| Formula | Space group | Functional | Result |
|---|---|---|---|
| Y2ScZrO | P4/mmm | r²SCAN | states at the Fermi level per eV per atom of its element (Y 4d) 0.58; states at the Fermi level per eV per atom of its element (Sc 3d) 0.84; states at the Fermi level per eV per atom of its element (Zr 4d) 0.91; states at the Fermi level per eV per atom of its element (O 2p) 0.040 |
| AgCu2IrCl8 | P-1 | r²SCAN | magnetic moment 0.00 μB per atom |
| Na4LiBiO5 | C2/m | r²SCAN | volume 12.9 Å³ per atom |
| Ag2UO2(PO4)2 | C2/m | r²SCAN | electron effective mass 4.50 electron masses |
| LaAcInN3 | P2_1/m | r²SCAN | electron density of states mass 1.2 m_e; effective density of conduction states at 300 K 3.5e+19 per cm³; distance to the next conduction band 0.19 eV; hole mass 1.2 m_e; hole density of states mass 2.7 m_e; effective density of valence states at 300 K 1.1e+20 per cm³ |
| CaLaPt2Ga2 | P-3m1 | r²SCAN | states at Fermi level with spin-orbit coupling 0.59 per eV per atom |
| Hf3Ru3GeAs2 | P-62m | r²SCAN | reflectance (450 nm) 50 %; reflectance (550 nm) 50 %; reflectance (633 nm) 53 %; reflectance (650 nm) 52 % |
| NaCoMnCl6 | C2/c | HSE06 | sizes of the largest moments within atomic spheres (Mn) 3.77 μB; sizes of the largest moments within atomic spheres (Co) 2.67 μB |